Simulation summary

[r²SCAN] Sc4PNS2 (space group P2/m, no. 10): mean Bader basin volume (Sc) = 10.2 Å³, mean Bader basin volume (P) = 24.6 Å³, mean Bader basin volume (N) = 16.8 Å³, mean Bader basin volume (S) = 24.3 Å³
[r²SCAN+U] double perovskite Sr2NiTeO6 (space group C2/m, no. 12): electron mass (along b) = 0.38 m_e, electron mass (at 12° from c) = 0.43 m_e, electron mass (at 12° from the normal to the bc plane) = 0.44 m_e
[r²SCAN] Mn3Co (space group P4/mmm, no. 123): unscreened plasma energy of free electrons = 3.65 eV, least unscreened plasma energy over polarisations = 3.52 eV, lowest plasmon = 14.63 eV, sunlight absorbed by an opaque piece = 46 %, daylight through a 10 nm film = 16 %, width of hyperbolic range = 0.00 eV
[r²SCAN] Nb3C2 (space group Fddd): mean interband ε2 from 800 to 2500 nm = 35
[r²SCAN] Ba2PdPt2 (space group Immm, no. 71): calculated band gap with spin-orbit coupling = 0.00 eV
[GW (G0W0@r²SCAN)] GeSi7O16 (space group P3121): quasiparticle weight at valence top = 0.82, quasiparticle weight at conduction bottom = 0.87, calculated band gap with spin-orbit coupling = 9.26 eV
[r²SCAN] Hf2Pt2GaSb (space group I-42d, no. 122): electron effective mass = 0.85 electron masses
[r²SCAN] FeAl3 (space group Cmcm, no. 63): interband ε2 (0.5 eV) = 25, interband ε2 (0.75 eV) = 29, interband ε2 (1 eV) = 23, interband ε2 (1.25 eV) = 18, interband ε2 (1.5 eV) = 12, interband ε2 (2 eV) = 11
[r²SCAN] Ni2InSn2 (space group Pmmn, no. 59): resistivity times mean free path along worst axis = 29.6 ×10⁻¹⁶ Ω m²
[r²SCAN] LaYMg6 (space group P-6m2): formation energy = -0.09 eV per atom
[r²SCAN] Mn2Co2NiRhGa2 (space group P-4m2, no. 115): unscreened plasma energy of free electrons = 4.20 eV, lowest plasmon = 15.34 eV, sunlight absorbed by an opaque piece = 48 %, daylight through a 10 nm film = 21 %, width of hyperbolic range = 0.00 eV, mean interband ε2 from 800 to 2500 nm = 21
[r²SCAN+rVV10] MgP4O6Cl10 (space group P-1): elastic constant (C11) = 33.8 GPa, elastic constant (C12) = 5.1 GPa, elastic constant (C13) = 4.9 GPa, elastic constant (C22) = 12.3 GPa, elastic constant (C23) = 8.4 GPa, elastic constant (C33) = 17.8 GPa
[r²SCAN+U] LiLa2WO6 (space group P21/c, no. 14): volume = 12.7 Å³ per atom
[r²SCAN+rVV10] K3Tl2NpS6 (space group C2/m, no. 12): field gradient Vzz (Tl) = 2.17 ×10²¹ V/m², field gradient's asymmetry (Tl) = 0.73
[r²SCAN] TiCrB4 (space group Immm, no. 71): interband ε2 (0.5 eV) = 30, interband ε2 (0.75 eV) = 34, interband ε2 (1 eV) = 39, interband ε2 (1.25 eV) = 37, interband ε2 (1.5 eV) = 32, interband ε2 (2 eV) = 21
[r²SCAN+rVV10] C10H8Cl2HgN2S2 (space group C2/c, no. 15): distance to the next valence band = 0.00 eV
[r²SCAN] PdAg3Au4 (space group I4/mmm): formation energy = -0.10 eV per atom
[r²SCAN+rVV10] RbAg2CeCl8 (space group P-1, no. 2): hole mass (at 4° from a) = 1.5 m_e, hole mass (at 16° from [111]) = 19 m_e
[r²SCAN + spin-orbit coupling] CrPt6Zn (space group P4/mmm, no. 123): magnetic anisotropy constant = -1.11 MJ/m³, magnetic anisotropy energy = -0.82 meV per magnetic atom
[HSE06] Ca5Ir3O12 (space group P-62m, no. 189): sizes of the largest moments within atomic spheres (Ir) = 0.79 μB, sizes of the largest moments within atomic spheres (O) = 0.16 μB
[r²SCAN+rVV10] Hg3S2I2 (space group Imma): gap slope with pressure = 12.3 meV/GPa, calculated gap slope with log volume = -0.28 eV, calculated least direct gap slope with log volume = -0.17 eV, hydrostatic bulk modulus = 22.4 GPa
[r²SCAN shifted to the HSE06 gap] MgNb4O10 (space group P1, no. 1): refractive index at long wavelengths = 2.74, electronic permittivity = 7.49, refractive index at 589 nm = 2.79, birefringence at long wavelengths = 0.621, birefringence at 589 nm = 0.541, onset of direct absorption at 1 per μm = 1.33 eV
[r²SCAN] MgRuSbO6 (space group P42nm): nearest neighbours (Ru–O) = 1.93 Å, nearest neighbours (Sb–O) = 1.98 Å, nearest neighbours (Mg–O) = 2.05 Å
[r²SCAN] Ca2Pd4AgSb3 (space group P-4m2, no. 115), 121Sb Mössbauer parameters: mean isomer shift against InSb = 1.43 mm/s